Computed values

Within PBE+D3(BJ), a neutral Ga vacancy in InGaS2 (P-6m2) (32-atom cell) is found to have an average outward displacement of the defect's nearest neighbors of 0.124 Å and a maximum host-atom displacement of 1.103 Å.

A neutral vacancy on the Al sublattice in ordered Sc<sub>0.5</sub>Al<sub>0.5</sub>N (Cmmm, No. 65) (in-plane biaxial strain of +1.6%, (110) orientation (pseudocubic {100}), 32-atom simulation cell) was studied in DFT-PBEsol, where its average outward displacement of the defect's nearest neighbors equals 0.222 Å and its maximum host-atom displacement equals 0.255 Å.

Within DFT-PBE, a neutral bismuth-on-gallium antisite (Bi_{Ga}) (site 2 of 2) in Bi3AlGa2 (P3m1) (24-site supercell) is found to have an average outward displacement of the defect's nearest neighbors of 0.278 Å and a maximum host-atom displacement of 0.285 Å.

Within DFT-PBEsol, neutral antisite Zn on the Si sublattice in zinc silicon arsenide (ZnSiAs<sub>2</sub>) (I2<sub>1</sub>2<sub>1</sub>2<sub>1</sub>, No. 24) ((100) biaxial strain ε = -1% (indexed on the ordered crystal's axes), 32 atoms per cell) is found to have an average outward displacement of the defect's nearest neighbors of 0.046 Å and a maximum host-atom displacement of 0.105 Å.

Within DFT-PBEsol, a neutral vacancy on the O sublattice (next to 2 Hf and 1 Sn) in HfSnO<sub>4</sub> (Cmmm, No. 65) (+3% biaxial strain in the (001) plane ({001} in the parent tetragonal cell), 24-atom supercell) is found to have an average outward displacement of the defect's nearest neighbors of -0.143 Å and a maximum host-atom displacement of 0.702 Å.

A neutral vacancy on the In sublattice (site 1 of 2) in InGaAlAs<sub>3</sub> (Pmm2, No. 25) (24-site supercell) was studied in DFT (LDA), where its average outward displacement of the defect's nearest neighbors equals -0.349 Å and its maximum host-atom displacement equals 0.373 Å.

A neutral vacancy on the C sublattice in YLuB<sub>4</sub>C<sub>4</sub> (P4/m, No. 83) (40-site supercell) was studied in DFT-r2SCAN, where its average outward displacement of the defect's nearest neighbors equals 0.061 Å and its maximum host-atom displacement equals 0.513 Å.

A neutral vacancy on the Te sublattice (next to 6 Bi) in ordered Bi<sub>2</sub>S<sub>1.5</sub>Te<sub>1.5</sub> (P1, No. 1) (30-site supercell) was studied in PBE+D3(BJ), where its average outward displacement of the defect's nearest neighbors equals -0.200 Å and its maximum host-atom displacement equals 0.416 Å.

A neutral Br vacancy in LiBr (I4/mmm) (under +2% of biaxial strain in the (001) plane, 32-atom cell) was studied in DFT-PBE, where its average outward displacement of the defect's nearest neighbors equals -0.025 Å and its maximum host-atom displacement equals 0.119 Å.

Neutral antisite As on the Al sublattice (site 3 of 3) in ordered Ga<sub>0.625</sub>Al<sub>0.375</sub>As (P3m1, No. 156) (48-site supercell) was studied in DFT-r2SCAN, where its average outward displacement of the defect's nearest neighbors equals 0.144 Å and its maximum host-atom displacement equals 0.181 Å.

Neutral antisite S on the Te sublattice (site 1 of 2) in ordered InTe<sub>0.25</sub>Se<sub>0.25</sub>S<sub>0.5</sub> (P3m1, No. 156) (48-site supercell) was studied in PBE+D3(BJ), where its average outward displacement of the defect's nearest neighbors equals -0.113 Å and its maximum host-atom displacement equals 0.114 Å.

A neutral vacancy on the C sublattice (site 1 of 2) in Si<sub>2</sub>CGe (R3m, No. 160) (32-site supercell) was studied in DFT-r2SCAN, where its average outward displacement of the defect's nearest neighbors equals -0.217 Å and its maximum host-atom displacement equals 0.929 Å.

Within DFT-PBE, a neutral P vacancy in zinc-blende AlP (F-43m) (32-atom cell) is found to have an average outward displacement of the defect's nearest neighbors of -0.163 Å and a maximum host-atom displacement of 0.163 Å.

Within DFT-PBEsol, neutral antisite Pt on the Se sublattice (site 2 of 2) in ordered PtTe<sub>0.25</sub>S<sub>0.75</sub>Se (P3, No. 143) (36-site supercell) is found to have an average outward displacement of the defect's nearest neighbors of -0.069 Å and a maximum host-atom displacement of 0.183 Å.

A neutral vacancy on the Si sublattice (site 7 of 9) in ordered Sn<sub>0.1</sub>Si<sub>0.9</sub> (Cm, No. 8) (30-site supercell) was studied in DFT-r2SCAN (remark: doubtful: a label or description may not fit the structure that was computed), where its average outward displacement of the defect's nearest neighbors equals -0.564 Å and its maximum host-atom displacement equals 1.956 Å.

Within DFT-PBE, a neutral vacancy on the P sublattice in K<sub>4</sub>HgP<sub>2</sub> (R-3m, No. 166) (28-site supercell) is found to have an average outward displacement of the defect's nearest neighbors of -0.342 Å and a maximum host-atom displacement of 0.342 Å.

Within DFT-r2SCAN, neutral antisite Sb on the Cu sublattice (site 1 of 2) in famatinite-type Cu<sub>3</sub>SbSe<sub>4</sub> (32-site supercell) is found to have an average outward displacement of the defect's nearest neighbors of 0.353 Å and a maximum host-atom displacement of 0.382 Å.

Within DFT-PBE, a neutral vacancy on the Ge sublattice in GeC<sub>7</sub> (P-43m, No. 215) (64-site supercell) is found to have an average outward displacement of the defect's nearest neighbors of -0.075 Å and a maximum host-atom displacement of 0.075 Å.

A neutral vacancy on the Cu sublattice (site 3 of 6) in ordered Cu<sub>2</sub>Sb<sub>0.75</sub>As<sub>0.25</sub> (P4mm, No. 99) (24-site supercell) was studied in DFT-PBEsol, where its average outward displacement of the defect's nearest neighbors equals -0.037 Å and its maximum host-atom displacement equals 0.092 Å.

A neutral vacancy on the Ge sublattice in phenacite-type germanium nitride (28-site supercell) was studied in DFT-PBE, where its average outward displacement of the defect's nearest neighbors equals 0.015 Å and its maximum host-atom displacement equals 0.375 Å.

Neutral antisite Mg on the La sublattice in MgLaGa (P31m, No. 157) (27-site supercell) was studied in DFT-PBEsol, where its average outward displacement of the defect's nearest neighbors equals -0.036 Å and its maximum host-atom displacement equals 0.086 Å.

Within DFT-PBE, neutral antisite Hf on the Si sublattice (site 2 of 2) in ordered Hf<sub>0.5</sub>Zr<sub>0.5</sub>SiO<sub>4</sub> (I-4m2, No. 119) (36-site supercell) is found to have an average outward displacement of the defect's nearest neighbors of 0.236 Å and a maximum host-atom displacement of 0.256 Å.

A neutral vacancy on the Ti sublattice (next to 6 N) in Ti<sub>2</sub>VCN<sub>2</sub> (P3m1, No. 156) (24-site supercell) was studied in DFT-PBEsol, where its average outward displacement of the defect's nearest neighbors equals 0.053 Å and its maximum host-atom displacement equals 0.117 Å.

A neutral vacancy on the Te sublattice (6-fold site) in antimony telluride (Sb<sub>2</sub>Te<sub>3</sub>) (R-3m, No. 166) (35-site supercell) was studied in PBE+D3(BJ), where its average outward displacement of the defect's nearest neighbors equals -0.135 Å and its maximum host-atom displacement equals 0.160 Å.